Calculated properties

Within DFT-HSE06, V_Si near the interface of 4H-SiC with SiO<sub>2</sub> on both polar c-plane faces (6.4 Å into the 4H-SiC from interface 2, the C face, (000-1), of 4H-SiC against SiO2, at a site bonded to 4 C) (remark: one site in one model) is found to have a M<sub>tot</sub> (spin) for charge state -2 of 2 μ_B, a nearest C–C spacing across the vacancy for q = -2 of 3.32 Å and a maximum on-site spin moment from Hirshfeld partitioning, on C, charge state -2 of 0.54 μ_B. Within DFT-HSE06, O vacancy near the amorphous SiO<sub>2</sub>/amorphous InGaZnO<sub>4</sub> interface (3.0 Å into the amorphous SiO2 from interface 2, at a site bonded to 2 Si) (remark: one site in one model) is found to have a M<sub>tot</sub> (spin) for charge state 0 of 0.00 μ_B and a nearest Si–Si spacing across the vacancy for q = 0 of 2.50 Å. Within DFT-HSE06, a regular Si-Si bond with added H near the interface of nitrided SiO2 on Si(001) (1.2 Å into the Si from interface 1) (remark: one site in one model) is found to have a M<sub>tot</sub> (spin) for charge state +1 of 0.00 μ_B, a d<sub>min</sub> of the H atom (bond to Si, q = +1) of 1.626 Å and a q<sub>IAO</sub>(H), charge state +1 of -0.17 e. Within DFT-HSE06, N on O's site with added F near the interface of amorphous Al2O3 on amorphous InGaZnO4 (0.2 Å into the amorphous InGaZnO4 from interface 1) (remark: one site in one model; its depth differs with its charge) is found to have a M<sub>tot</sub> (spin) for charge state +4 of 0.00 μ_B.